Calculated properties

Within GGA-PBE, Ta3NbAs6P2 in Cm, #8 is found to have an average distance between Nb and its 9 nearest neighbours of 2.705 Å and an average distance between Ta and its 9 nearest neighbours of 2.727 Å.